HfO6PbSc2 (R3, no. 146) was studied in HISS, where its mean atomic volume equals 13 Å3/atom.
BiSeO (I4/mmm) was studied in optB88-vdW, where its E_f equals -0.9 eV per atom.
Within r²SCAN, BiNbO4 (bismuth orthoniobate) (C2/c, no. 15) (under biaxial strain of -1% in the (001) plane) is found to have an energy relative to the unstrained structure of 1.374 meV atom⁻¹ and a mean in-plane stress (negative in compression) of -1.710 GPa.
CNNb3Ta (Cm, no. 8) (same cell size and shape as TaMo3CN) was studied in LDA, where its calculated band-gap energy equals 0.0 eV.